Within rSCAN, rock salt HfC (#225) is found to have a density of states within about 0.2 eV of the Fermi level of 0.120 states/eV per atom.

orthorhombic Mo<sub>2</sub>Pt<sub>3</sub>Pd (#25) ((001) in-plane biaxial strain of -1%) was studied in DFT-PBE, where its density of states within about 0.2 eV of the Fermi level equals 0.608 states/eV per atom.

trigonal InGaPSb (#156) was studied in PW91, where its density of states within about 0.2 eV of the Fermi level equals 0.158 states/eV per atom.

Co3NiGeSi3 (R3) was studied in DFT-PBE, where its density of states within about 0.2 eV of the Fermi level equals 0.393 states/eV per atom.